Simulation summary

| Formula | Symmetry | Case | Method | Remark | E_form [eV] |
|---|---|---|---|---|---|
| PbCd2SeTe2 | Cm | neutral tellurium vacancy (V_Te) (site 4 of 4), 36-atom supercell, elemental reference states | r2SCAN | - | 2.36 |
| Co3V2Si4 | P-3m1 | neutral Si interstitial, 36-atom cell, from the pure elements | r2SCAN | doubtful: it includes the strain energy of another functional's geometry | -1.70 |
| SiSn | Cm | neutral silicon-on-tin antisite defect (Si_Sn) (site 3 of 5), 30-atom supercell, Si-rich conditions | AM05 | doubtful: it includes the strain energy of another functional's geometry | -0.02 |
| Ti2SiGe | C2/m | neutral Ti vacancy, 28-atom cell, from the pure elements | r2SCAN | doubtful: the cell's symmetry or starting geometry may have kept it from a lower structure | 1.93 |
| 4H-ZnS | P6_3mc | neutral zinc vacancy (V_Zn) (site 2 of 2), in-plane strain: +1.6% biaxial, plane: (0001), cell size: 32 atoms, μ_Zn at the Zn-rich limit | PBE+D2 | doubtful: it includes the strain energy of another functional's geometry | 4.11 |
| SnCuPF | P4/mmm | neutral copper vacancy (V_Cu), 32-atom supercell, elemental reference states | r2SCAN | doubtful: it includes the strain energy of another functional's geometry | -0.12 |
| TaNbN2 | P-6m2 | neutral nitrogen interstitial (N_i), 32-atom supercell, elemental reference states | PET-OMAD-S (machine-learned potential) | - | 3.99 |
| smithsonite (ZnCO3) | R-3c | neutral oxygen interstitial (O_i), 40-atom supercell, elemental reference states | SevenNet-0 (machine-learned potential) | - | 2.71 |
| ZrS2 | P-3m1 | neutral sulfur-on-zirconium antisite defect (S_Zr), in-plane strain: -4.5% biaxial, plane: (0001), cell size: 27 atoms, μ_S at the S-rich limit | LDA | doubtful: it includes the strain energy of another functional's geometry | 1.02 |
| C15 HfFe2 | Fd-3m | neutral hafnium-on-iron antisite defect (Hf_Fe), 24-atom supercell, Hf-rich conditions | r2SCAN | doubtful: it includes the strain energy of another functional's geometry | 1.32 |
| BaPtP | P213 | neutral Pt-on-P antisite, 24-atom cell, from the pure elements | PET-OMat-S (machine-learned potential) | - | 1.30 |
| hcp Al | P6_3/mmc | neutral aluminum interstitial (Al_i), 48-atom supercell, elemental reference states | MEAM (force field) | - | 2.30 |
| WMoSSe3 | P3m1 | neutral S-on-W antisite, 24-atom cell, from the pure elements | r²SCAN+D3(BJ) | - | 4.96 |
| GaAl2AsSb2 | P1 | neutral aluminum interstitial (Al_i), 24-atom supercell, elemental reference states | MACE-MPA-0 (machine-learned potential) | - | 1.44 |
| epsilon-HfH2 | I4/mmm | neutral H interstitial, 48-atom cell, H-rich | rSCAN | doubtful: it includes the strain energy of another functional's geometry | 0.61 |
| sylvanite (AuAgTe4) | - | neutral silver-on-gold antisite defect (Ag_Au), 24-atom supercell, elemental reference states | r2SCAN | - | 0.39 |
| MnRhP4 | P2/m | neutral phosphorus-on-manganese antisite defect (P_Mn), 24-atom supercell, elemental reference states | r2SCAN | doubtful: it includes the strain energy of another functional's geometry | 4.23 |
| hP12-WB2 | P6_3/mmc | neutral boron vacancy (V_B) (site 1 of 3), 48-atom supercell, B-rich conditions | r2SCAN | - | 2.58 |
| BaAl4 | I4/mmm | neutral aluminum vacancy (V_Al) (4-fold site), 45-atom supercell, Al-rich conditions | r2SCAN | doubtful | 1.35 |
| Al2S3 | Cc | neutral aluminum vacancy (V_Al) (site 2 of 2), 30-atom supercell, S-rich conditions | PBE | - | 2.26 |
| Nb2O5 | - | neutral Nb vacancy (5-fold site) in a sheet, 28-atom cell, O-rich | MACE-MPA-0 (machine-learned potential) | - | 2.69 |
| WMo3S4Se4 | P3m1 | neutral molybdenum vacancy (V_Mo) (next to 6 Se), 36-atom supercell, elemental reference states | PBE+D3(BJ) | - | 5.24 |
| SiGe | P3m1 | neutral silicon vacancy (V_Si) (site 1 of 3), +1.5% equibiaxial strain in (0001) ∥ cubic {111}, supercell size: 24 atoms, μ at the Ge-rich limit | LDA | doubtful: it includes the strain energy of another functional's geometry | 2.55 |
| VMoN2 | P-3m1 | neutral molybdenum vacancy (Vac_Mo), 36-atom supercell, elemental reference states | PBEsol | - | 1.85 |
| Mg3ZnO4 | R-3m | neutral O interstitial, 32-atom cell, from the pure elements | PBE | - | 2.38 |
| Hf4CN3 | R-3m | neutral Hf vacancy (next to 3 C and 3 N), 32-atom cell, from the pure elements | optB88-vdW | doubtful: it includes the strain energy of another functional's geometry | 4.65 |
| GaBN2 | P3m1 | neutral B-on-Ga antisite, 36-atom cell, from the pure elements | PBEsol | - | -1.82 |
| Hg3Zn3Se5Te | P3m1 | neutral Se-on-Hg antisite (next to 4 Se), 36-atom cell, from the pure elements | PBEsol | - | 1.35 |
| GeSi3 | Amm2 | neutral germanium-on-silicon antisite defect (Ge_Si) (next to 4 Si), in-plane strain: +0.75% biaxial, plane: (11-20), cell size: 32 atoms, μ_Si at the Si-rich limit | PET-MAD-S 1.6 (machine-learned potential) | - | -0.08 |
| La2O3 | P6/mmm | neutral La vacancy, 30-atom cell, O-rich | MACE-MPA-0 (machine-learned potential) | - | 1.25 |
| Sn2CSi5 | Cmm2 | neutral tin vacancy (V_Sn), 32-atom supercell, elemental reference states | vdW-DF-cx | doubtful: it includes the strain energy of another functional's geometry | 1.15 |
| SrN2 | I4/mmm | neutral strontium vacancy (V_Sr), 24-atom supercell, N-rich conditions | PET-MAD-S 1.6 (machine-learned potential) | - | 0.74 |